Simulation summary

| formula | symmetry | system | theory | remark | result |
|---|---|---|---|---|---|
| RuBC | P21/m | 2 + 2 superlattice | AM05 | doubtful: it includes the strain energy of another functional's geometry | formation enthalpy 0.3 eV atom⁻¹ |
| GaSe | - | sheet | HSE06+D3 | - | lattice constant a 3.772 Å; average distance from each atom to its closest neighbor 2.454 Å; separation of the outermost nuclei along the surface normal 4.746 Å |
| Mg4RhNi2Ag | R-3m | - | GGA-PBEsol | - | formation enthalpy -0.2 eV atom⁻¹ |
| Fe3Co2Ir2Cu | P4mm | 1 + 1 superlattice | r2SCAN+SOC | - | magnetization M 1.7 μ_B/atom |
| Nb3TaTiMo2 | R3m | 1 + 1 superlattice | PET-OMat-S (machine-learned potential) | - | bulk modulus 179 GPa |
| NiSnBiSb | Pm | 1 + 1 superlattice | r²SCAN | - | volume 29 A^3/atom |
| manganese disulphide (MnS2) | P63/mmc | - | HLE17 | - | magnetization M 1.0 μ_B/atom |
| Nb3Ti2Mo2 | R-3m | - | r2SCAN+D3(BJ) | - | formation enthalpy -0.1 eV atom⁻¹ |
| MnFe | Pm-3m | - | PET-OMat-S (machine-learned potential) | - | volume 11 A^3/atom |
| Ti2Mo2GeSi | P4mm | - | HSE | - | theoretical electronic band gap 0.0 eV |
| ordered Mo0.5W0.5V4 | P4/m | 1 + 1 superlattice | LDA | - | DOS near EF (about ±0.4 eV) 1.358 states/eV per atom |
| Ta2NbW3 | R-3m | - | GGA-PBEsol | - | volume 17 A^3/atom |
| Pt2CuIn | I4/mmm | - | GGA-PBEsol | - | volume 15 A^3/atom |
| bismuth orthotantalate (BiTaO4) | I41/amd | - | HSE | - | formation enthalpy -2.1 eV atom⁻¹ |
| Ba3STeSe | P2/m | 1 + 1 superlattice | PET-OMAD-S (machine-learned potential) | - | modulus of rigidity (Hill average) 20.06 GPa; E_Hill 51.05 GPa; isotropic Poisson ratio (VRH) 0.273; longitudinal wave velocity of the polycrystalline aggregate 3.595 km s⁻¹; speed of sound (shear waves, polycrystal) 2.010 km s⁻¹; Debye temperature from elastic constants 201.2 K |
| LaCoIn2Bi | P4/mmm | - | HSE | - | DOS near EF (about ±0.4 eV) 0.476 states/eV per atom; modulus of rigidity (Hill average) 26.09 GPa; E_Hill 69.28 GPa; stiffness matrix element C11 136.6 GPa; stiffness matrix element C12 36.36 GPa; stiffness matrix element C13 36.29 GPa |
| Mn2FeGe | F-43m | - | optB86b-vdW | doubtful: the average over energy may be far from the value at the Fermi level itself, and can even change the other way | spin polarisation near the Fermi level 60.51 % |
| HfIrSi | Pnma | - | PET-OMAD-S (machine-learned potential) | - | bulk modulus 202 GPa |
| NiPtGe4 | P2/m | 1 + 1 superlattice | SG4 | - | volume 16 A^3/atom |
| CdTi2C | R-3m | - | LDA | - | DOS near EF (about ±0.4 eV) 0.559 states/eV per atom |
| Pd3Se | Cmcm | - | r²SCAN | - | volume 17 A^3/atom |
| AlGaSnBi2 | P4/nmm | 1 + 1 superlattice | LDA | - | DOS near EF (about ±0.4 eV) 0.530 states/eV per atom |
| La2Pt2CuAuZn4 | P21/m | 2 + 2 superlattice | r²SCAN | - | crystallographic density Dx 10.18 g/cm3; average distance from each atom to its closest neighbor 2.663 Å; lattice constant a 8.380 Å; unit-cell edge length b 4.136 Å; unit-cell edge length c 11.20 Å; lattice parameter β (conventional cell) 90.63 deg |
| MgHf2C | R-3m | - | OFR2 | - | volume 18 A^3/atom |